MACE-MPA-0+D3(BJ) (machine-learned potential) run on Sn₄GeS₄Se₆ [P3m1, No. 156] finished: bulk modulus = 33 GPa
r²SCAN run on CuBaTeO₆ [P312, No. 149] finished: lattice constant a = 5.140 Å, lattice constant c = 5.785 Å, density = 5.325 g/cm³, mean distance to the nearest neighbour = 2.010 Å